First-principles data

With MACE-MPA-0 (machine-learned potential), we obtain for CrFeAs (space group P4/nmm) a formation energy per atom of -0.06 eV/atom.
With PET-OMat-S+D3(BJ) (machine-learned potential), we obtain for MoSTe (space group R3m) a formation energy per atom of -0.60 eV/atom.
With PW91, we obtain for ordered Sn$_{0.5}$Ge$_{0.5}$ (space group C2/m) (remark: doubtful: it includes the strain energy of another functional's geometry) a formation energy per atom of 0.18 eV/atom.
Calculations on MgS$_{2}$SeZn$_{2}$ (space group P3m1) with PW91 (remark: doubtful: it includes the strain energy of another functional's geometry) yield a formation energy per atom of -0.97 eV/atom.